Calculated properties

α-cristobalite SiO2(101) with 4.9 single silanols per nm², band of the O-H stretch of OH bonded to Si (one mode per cell) at the reacting site before the step O-SiMe3* + GaMe3 → O-GaMe2* + SiMe4 (earlier: SiMe3(NMe2) binds at O-H and loses NMe2 as HNMe2), 1.6 nm² cell by rev-vdW-DF2 → mean bond length ⟨r⟩ of the stretching bonds 0.974 angstrom